ScTiSnN (P6$_3$mc, no. 186) by r2SCAN → unscreened Drude ħω_p 4.63 eV, smallest eigenvalue of the unscreened plasma frequency tensor 2.82 eV, lowest volume plasmon energy E$_p$ 6.83 eV, absorptance averaged over the solar spectrum in the opaque limit 45 %, daylight transmission at 10 nm thickness 26 %, hyperbolic bandwidth 0.00 eV
AgInGaSn (Pmm2, no. 25) by r2SCAN → unscreened Drude ħω_p 8.02 eV, smallest eigenvalue of the unscreened plasma frequency tensor 7.55 eV, lowest volume plasmon energy E$_p$ 11.93 eV, Q$_{LSP}$ (−ε′/ε″) at 633 nm 1.5, absorptance averaged over the solar spectrum in the opaque limit 17 %, daylight transmission at 10 nm thickness 14 %
LaAg2Al10 (Fmmm) by r2SCAN → unscreened Drude ħω_p 6.19 eV, smallest eigenvalue of the unscreened plasma frequency tensor 4.74 eV, lowest volume plasmon energy E$_p$ 14.07 eV, Q$_{LSP}$ (−ε′/ε″) at 633 nm 0.98, absorptance averaged over the solar spectrum in the opaque limit 21 %, daylight transmission at 10 nm thickness 14 %
Pt3Zn3Ga (R-3m) by r2SCAN → unscreened Drude ħω_p 4.90 eV, smallest eigenvalue of the unscreened plasma frequency tensor 4.79 eV, lowest volume plasmon energy E$_p$ 13.14 eV, Q$_{LSP}$ (−ε′/ε″) at 633 nm 1.0, absorptance averaged over the solar spectrum in the opaque limit 31 %, daylight transmission at 10 nm thickness 39 %
CaRhGa5 (P4/mmm) by r2SCAN → unscreened Drude ħω_p 5.32 eV, smallest eigenvalue of the unscreened plasma frequency tensor 5.08 eV, lowest volume plasmon energy E$_p$ 14.09 eV, Q$_{LSP}$ (−ε′/ε″) at 633 nm 0.39, absorptance averaged over the solar spectrum in the opaque limit 34 %, daylight transmission at 10 nm thickness 19 %
Nd$_2$Tl (P6$_3$/mmc, no. 194) by r2SCAN → unscreened Drude ħω_p 2.77 eV, smallest eigenvalue of the unscreened plasma frequency tensor 2.67 eV, lowest volume plasmon energy E$_p$ 11.42 eV, absorptance averaged over the solar spectrum in the opaque limit 47 %, daylight transmission at 10 nm thickness 26 %, hyperbolic bandwidth 0.00 eV
SrMg$_2$Cu$_2$Ge$_2$ (R$\bar{3}$m, no. 166) by r2SCAN → unscreened Drude ħω_p 3.71 eV, smallest eigenvalue of the unscreened plasma frequency tensor 2.82 eV, lowest volume plasmon energy E$_p$ 1.01 eV, width of the transparent region above the plasmon frequency 0.00 eV, absorptance averaged over the solar spectrum in the opaque limit 56 %, daylight transmission at 10 nm thickness 28 %
MoRh$_6$Pd (P4/mmm, no. 123) by r2SCAN → unscreened Drude ħω_p 5.90 eV, smallest eigenvalue of the unscreened plasma frequency tensor 5.15 eV, lowest volume plasmon energy E$_p$ 9.21 eV, Q$_{LSP}$ (−ε′/ε″) at 633 nm 0.60, absorptance averaged over the solar spectrum in the opaque limit 23 %, daylight transmission at 10 nm thickness 9 %
Y$_4$BSe$_2$S (I$\bar{4}$m2, no. 119) by r2SCAN → unscreened Drude ħω_p 3.29 eV, smallest eigenvalue of the unscreened plasma frequency tensor 2.87 eV, lowest volume plasmon energy E$_p$ 16.92 eV, absorptance averaged over the solar spectrum in the opaque limit 61 %, daylight transmission at 10 nm thickness 53 %, hyperbolic bandwidth 0.00 eV
Y$_4$Ru$_3$Ag (P4/mmm, no. 123) by r2SCAN → unscreened Drude ħω_p 4.77 eV, smallest eigenvalue of the unscreened plasma frequency tensor 4.32 eV, lowest volume plasmon energy E$_p$ 11.60 eV, Q$_{LSP}$ (−ε′/ε″) at 633 nm 0.07, absorptance averaged over the solar spectrum in the opaque limit 41 %, daylight transmission at 10 nm thickness 33 %
VCoRuAl (F$\bar{4}$3m, no. 216) by r2SCAN → unscreened Drude ħω_p 2.84 eV, lowest volume plasmon energy E$_p$ 19.97 eV, absorptance averaged over the solar spectrum in the opaque limit 44 %, daylight transmission at 10 nm thickness 9 %, mean interband ε″ (800–2500 nm) 22
ScZrAg (Cmcm, no. 63) by r2SCAN → unscreened Drude ħω_p 3.28 eV, smallest eigenvalue of the unscreened plasma frequency tensor 2.53 eV, lowest volume plasmon energy E$_p$ 12.05 eV, Q$_{LSP}$ (−ε′/ε″) at 633 nm 0.14, absorptance averaged over the solar spectrum in the opaque limit 39 %, daylight transmission at 10 nm thickness 23 %
Hf$_3$Ir$_2$Au$_3$ (P$\bar{6}$2m, no. 189) by r2SCAN → unscreened Drude ħω_p 3.60 eV, smallest eigenvalue of the unscreened plasma frequency tensor 3.38 eV, lowest volume plasmon energy E$_p$ 13.34 eV, Q$_{LSP}$ (−ε′/ε″) at 633 nm 0.13, absorptance averaged over the solar spectrum in the opaque limit 42 %, daylight transmission at 10 nm thickness 30 %
CaMgAgZn2 (Imm2) by r2SCAN → unscreened Drude ħω_p 6.71 eV, smallest eigenvalue of the unscreened plasma frequency tensor 6.61 eV, lowest volume plasmon energy E$_p$ 10.74 eV, Q$_{LSP}$ (−ε′/ε″) at 633 nm 3.0, absorptance averaged over the solar spectrum in the opaque limit 20 %, daylight transmission at 10 nm thickness 43 %
Ca$_6$Mg$_2$Ir (Fm$\bar{3}$m, no. 225) by r2SCAN → unscreened Drude ħω_p 3.39 eV, lowest volume plasmon energy E$_p$ 9.64 eV, Q$_{LSP}$ (−ε′/ε″) at 633 nm 1.5, absorptance averaged over the solar spectrum in the opaque limit 29 %, daylight transmission at 10 nm thickness 56 %, mean interband ε″ (800–2500 nm) 32
La$_6$Ru$_2$IrAu (R3, no. 146) by r2SCAN → unscreened Drude ħω_p 2.15 eV, smallest eigenvalue of the unscreened plasma frequency tensor 2.02 eV, lowest volume plasmon energy E$_p$ 10.48 eV, absorptance averaged over the solar spectrum in the opaque limit 45 %, daylight transmission at 10 nm thickness 23 %, hyperbolic bandwidth 0.00 eV
Ca$_2$Ni$_2$Sn (C2/c, no. 15) by r2SCAN → unscreened Drude ħω_p 3.05 eV, smallest eigenvalue of the unscreened plasma frequency tensor 2.30 eV, lowest volume plasmon energy E$_p$ 12.27 eV, Q$_{LSP}$ (−ε′/ε″) at 633 nm 0.24, absorptance averaged over the solar spectrum in the opaque limit 43 %, daylight transmission at 10 nm thickness 33 %
AgBi$_2$S$_4$ (Fd$\bar{3}$m, no. 227) by r²SCAN+rVV10 → unscreened Drude ħω_p 1.53 eV, lowest volume plasmon energy E$_p$ 6.74 eV, absorptance averaged over the solar spectrum in the opaque limit 69 %, daylight transmission at 10 nm thickness 50 %, mean interband ε″ (800–2500 nm) 4.5
NbRuSi (Pnma, no. 62) by r2SCAN → unscreened Drude ħω_p 3.19 eV, smallest eigenvalue of the unscreened plasma frequency tensor 2.48 eV, lowest volume plasmon energy E$_p$ 22.11 eV, absorptance averaged over the solar spectrum in the opaque limit 43 %, daylight transmission at 10 nm thickness 17 %, hyperbolic bandwidth 0.00 eV
Sc4FeAu3 (P4/mmm) by r2SCAN → unscreened Drude ħω_p 5.10 eV, smallest eigenvalue of the unscreened plasma frequency tensor 4.05 eV, lowest volume plasmon energy E$_p$ 12.37 eV, Q$_{LSP}$ (−ε′/ε″) at 633 nm 0.49, absorptance averaged over the solar spectrum in the opaque limit 41 %, daylight transmission at 10 nm thickness 51 %
MgNi$_3$B (Pm$\bar{3}$m, no. 221) by r2SCAN → unscreened Drude ħω_p 3.85 eV, lowest volume plasmon energy E$_p$ 16.25 eV, Q$_{LSP}$ (−ε′/ε″) at 633 nm 0.50, absorptance averaged over the solar spectrum in the opaque limit 41 %, daylight transmission at 10 nm thickness 33 %, mean interband ε″ (800–2500 nm) 35
Pt$_2$AuZn$_6$ (Immm, no. 71) by r2SCAN → unscreened Drude ħω_p 7.42 eV, smallest eigenvalue of the unscreened plasma frequency tensor 6.13 eV, lowest volume plasmon energy E$_p$ 10.80 eV, Q$_{LSP}$ (−ε′/ε″) at 633 nm 1.0, absorptance averaged over the solar spectrum in the opaque limit 24 %, daylight transmission at 10 nm thickness 28 %
La$_6$BiAs$_2$Se$_3$ (C2/m, no. 12) by r²SCAN+rVV10 → unscreened Drude ħω_p 3.36 eV, smallest eigenvalue of the unscreened plasma frequency tensor 2.95 eV, lowest volume plasmon energy E$_p$ 1.36 eV, width of the transparent region above the plasmon frequency 0.30 eV, absorptance averaged over the solar spectrum in the opaque limit 61 %, daylight transmission at 10 nm thickness 57 %
Sc$_4$Cu$_3$Ag (Pmmm, no. 47) by r2SCAN → unscreened Drude ħω_p 5.20 eV, smallest eigenvalue of the unscreened plasma frequency tensor 5.12 eV, lowest volume plasmon energy E$_p$ 12.45 eV, Q$_{LSP}$ (−ε′/ε″) at 633 nm 0.38, absorptance averaged over the solar spectrum in the opaque limit 40 %, daylight transmission at 10 nm thickness 54 %